First-principles data

Au2CuAgIn4Te8 (space group Amm2) was studied in r2SCAN0 (remark: doubtful: it includes the strain energy of another functional's geometry), where its excess enthalpy over a mechanical mixture of I-42m AuCuIn2Te4 and I-42m AuAgIn2Te4 equals 2.689 meV per atom.